Simulation summary

| Compound | Functional | Spacing [Å] |
|---|---|---|
| WO3(010)–Pd(111) interface | r2SCAN+rVV10 | 1.74 |